C on O's site in rutile SnO2 (space group P42/mnm) (charge -1, spin 1/2, about C2v symmetry, nucleus: O with 3 Sn at 2.03 to 2.10 Å, 3.0 Å from the atom with the most spin, mean of 4 alike) was studied in r²SCAN on HSE06 geometries (remark: in a test radical the isotropic part was over 25% off the all-electron value), where its ¹⁷O isotropic hyperfine coupling constant equals -9.68 MHz and its axial component of the ¹⁷O hyperfine tensor, (A∥ − A_iso)/2 equals -2.61 MHz.

Within B2GP-PLYP-D3(BJ)//ωB97X-D3(BJ), gaseous Mo(MeCp)⁻ (septet, anion of: (methylcyclopentadienyl)molybdenum) (remark: the singlet is spin-contaminated, so the true gap may differ much) is found to have an electronic energy of the singlet relative to the septet of 0.43 eV.

the gas-phase reaction MoH2Cp2 + Si(NH2)3 → MoHCp2 + SiH(NH2)3 (second reactant: a molecular model of a K centre, which is a threefold Si with an unpaired electron; surface modeled: silicon nitride) was studied in transition-state theory with Eckart tunneling on PBE0-D3(BJ)//ωB97X-D3(BJ) (remark: not checked against measurements; overstated, as the saddle lies below the reactants), where its log10 k at 100 °C (high-pressure limit, k in cm³ molecule⁻¹ s⁻¹) equals -9.8, its log10 k at 200 °C (high-pressure limit, k in cm³ molecule⁻¹ s⁻¹) equals -10.8, its log10 k at 300 °C (high-pressure limit, k in cm³ molecule⁻¹ s⁻¹) equals -11.5 and its log10 k at 400 °C (high-pressure limit, k in cm³ molecule⁻¹ s⁻¹) equals -12.1.

Butyl(dimethylamino)dimethylsilane adsorbed on clean TiN(100) (1.16 nm² cell) was studied in r²SCAN+rVV10 (remark: not checked against measurements; crowded by its periodic images), where its energy of molecular adsorption, with negative values meaning bound equals -1.53 eV.

Within ωB97M-V//r²SCAN+rVV10 with a CCSD(T) cluster correction, the reaction Si2H6(g) + H* → SiH3* + SiH4(g) (exchange with a surface group; the two bonds swap partners) at a surface Ge atom on H-covered Ge(001)-2×1 (2.56 nm² cell) (remark: not checked against measurements) is found to have a transition-state energy relative to the adsorbed state of 2.54 eV, a TS energy vs. separated reactants of 2.04 eV, a reverse barrier from the adsorbed products of 2.77 eV and an overall reaction barrier, maximum energy rise from any state to a subsequent state, including product desorption of 2.54 eV.

the aqueous cleavage of the Si-O bond of Si(OH)3-OSi(OH)3 (a cluster model of SiO2) by HF2⁻ (1 further explicit water, etchant at 1 mol/L, associative path) was studied in ωB97M-V/C-PCM//B3LYP-D4 (remark: this method missed its lab check; with so few waters the separated reactants lie too high, so the etchant seems too reactive), where its G_rel of the reactant complex (RC) at 25 °C, with the infinitely separated reactants set to zero equals -10.9 kJ mol⁻¹, its Gibbs energy of activation Δ‡G for TS1 measured from the isolated reactants (formation of the Si-F bond, 25 °C) equals 22.9 kJ mol⁻¹, its ΔG(INT) vs. separated reactants (adduct, 25 °C) equals 12.4 kJ mol⁻¹, its Gibbs free energy of TS2 (Si–O bond cleavage with H transfer) relative to the separated reactants at 25 °C equals 27.5 kJ mol⁻¹ and its Gibbs energy ΔG of the post-reactive complex relative to the reactants at infinite separation (25 °C) equals -3.0 kJ mol⁻¹.

Within HSE, the Σ29 (423)[11-2] symmetric tilt grain boundary in rock-salt MgO (remark: not checked against measurements) is found to have a work of separation of the interface of 2.53 J m-2.

Within r²SCAN-D4//ωB97X-D3(BJ), the gas-phase reaction HN(CH3)2 + SiH(OSiH3)3 → H2 + Si(OSiH3)3(N(CH3)2) (second reactant: a molecular model of a hydride; surface modeled: silica) (remark: not checked against measurements) is found to have a Δ‡H at 298 K (singlet PES, referenced to separated reactants) of 92.0 kJ mol⁻¹.

The reaction AsH3 → AsH2* + H* (with the H going to the surface's O) on amorphous HfO2 with 6.7 OH/nm² (1.19 nm² cell) was studied in HSE06-D3(BJ)//r²SCAN+rVV10 (remark: not checked against measurements; one patch of a glass that a learned potential made; other bonds change too), where its reaction energy to the adsorbed products, relative to the separated reactants equals -0.11 eV.

Within rev-vdW-DF2, HCOOH(ads) → COOH(ads) + H(ads) on Ru(0001) at a CO precoverage of 9.8 nm⁻² (1.02 nm² cell) is found to have a d(C–H) at the transition state for the bond being cleaved of 1.27 Å, an absolute value of the transition-state imaginary frequency, frozen slab of 147 cm-1, a q_ads(TS), net Bader charge of -0.16 e and a zero-point vibrational energy correction to the forward reaction barrier of -0.13 eV.

Within r²SCAN-D4//PBE0-D3(BJ), the gas-phase reaction SiMe3(SiCl3) → SiMe3 + SiCl3 is found to have a BDE_298 of 318.8 kJ mol⁻¹.

Within r²SCAN on r²SCAN+rVV10 geometries, the reaction Si-O + NH3 → Si-NH2 + H-O of one molecule with one Si-O bond in normal-density amorphous SiO2 generated by bond switching (at one 1.63 Å bond picked for a low transition state, with the attacked Si bonded to 4 O, and the leaving O to 2 Si at an angle of 131° to the bond) (remark: barely checked against measurements; the glass is a bond-switching model; probably about 0.2 eV too low, to judge by coupled cluster on molecules) is found to have a transition state energy E_TS (referenced to the free gas and pristine glass) of 0.72 eV and a ΔE‡ relative to the molecule's lowest minimum beside the bond of 1.05 eV.

Within r²SCAN+rVV10, the reaction SiH2* → SiH* + H* (decomposition of an adsorbed fragment; the group's H moves to a surface Si atom that is two bonds from its site) bridging the two atoms of one dimer (Si and Si) on otherwise clean Si(001)-2×1 with one C atom substituted at the nearest equivalent top-layer site that is not bonded to the site (2.36 nm² cell) (remark: this method missed its lab check on barriers; the path was followed in a higher electronic state) is found to have an E_a of 1.13 eV and a reverse reaction barrier of 1.08 eV.

Within r²SCAN on PBEsol geometries, Mn_Ta at the 1/2⟨111⟩ screw dislocation in Ta (tantalum) (space group Im-3m) (Burgers vector 1/2⟨111⟩, line along ⟨111⟩, one defect per 8.5 Å of line) (remark: this method missed its lab check) is found to have an E_b to the dislocation, positive if attractive of 0.04 eV.

Within scalar-relativistic r²SCAN, an isolated Na⁰–Y⁰ atom pair (lowest electronic state found, spin-unrestricted) is found to have a 2M_S at R = 1.5 Å of 2, a 2M_S at R = 1.6 Å of 2, a 2M_S at R = 1.8 Å of 2, a 2M_S at R = 2 Å of 2, a 2M_S at R = 2.2 Å of 2 and a 2M_S at R = 2.4 Å of 2.

Within RPBE//rev-vdW-DF2, cleavage of hydrogen from surface-bound SiH3Cl, with SiH2Cl and H both staying adsorbed, on NbSi2(10-12) terminated by silicon (remark: not checked against measurements) is found to have a ΔE of reaction with adsorbates at infinite separation of -0.44 eV.

Within PBE0-D3(BJ)//ωB97X-D3(BJ), the pre-reaction complex of the gas-phase silylation RhCl3 + Si2H6 → Rh(SiH3)Cl2 + SiH3Cl (singlet) (remark: not checked against measurements; a ground state's spin is unsure) is found to have a H_rel (298 K, separated reactants as zero) of -113.4 kJ mol⁻¹.

Within LC-ωPBE-D3(BJ)/SMD//B3LYP-D4, the aqueous transformation of the reactants H2O and Zn(OH)(OSn(OH)3)(H2O)2 into the products Sn(OH)4 and Zn(OH)2(H2O)2 (undissociated molecules at 1 mol/L in pure water, no explicit solvent) (remark: checked against only a few measurements) is found to have a free-energy change ΔG from reactants to products at 25 °C of -1.9 kJ mol⁻¹.

An interstitial N atom (N_i) in Ag (silver) (space group Fm-3m) was studied in r²SCAN + defect scattering theory, where its dilute-limit defect resistivity per at.% equals 9.58 μΩ cm per at.%.

SiMe3F adsorbed on bare W(110) (coverage 0.88 per nm², intact) was studied in rev-vdW-DF2, where its shortest adsorbate–surface F–W distance equals 2.35 Å.

Interstitial C (C_i) diffusion in hcp cobalt (path: the lowest for long-range travel within one plane) was studied in GGA-PBEsol (remark: the same calculation in RPBE missed its lab check), where its activation volume for migration (positive when the barrier increases with pressure) equals 1.5 Å³, its strain derivative of the migration barrier for biaxial strain in the (001) plane (tensile positive) equals 49 meV/%, its minimum strain derivative of the migration barrier over orientations, uniaxial stress along [100] (tensile strain positive) equals -19 meV/% and its maximum strain derivative of the migration barrier over orientations, uniaxial stress along [100] (tensile strain positive) equals 31 meV/%.

Within ωB97M-V//PBE0-D3(BJ), gaseous SeI (remark: spin-orbit coupling is treated only roughly) is found to have a spin multiplicity of the ground state of 2.

cleavage of fluorine from surface-bound Al(C2H5)F, with Al(C2H5) and F both staying adsorbed, on RuAl(100) terminated by aluminum was studied in r²SCAN+rVV10//rev-vdW-DF2 (remark: this method puts whole depositions too far uphill), where its ΔE of reaction with adsorbates at infinite separation equals 0.89 eV.

Within r²SCAN+rVV10//rev-vdW-DF2, the elementary step CH3NH2* → CH3NH* + H* on the Si-terminated (210) surface of HfSi (cell with b < c < a) (remark: not checked against measurements) is found to have a ΔE of reaction with adsorbates at infinite separation of 0.44 eV.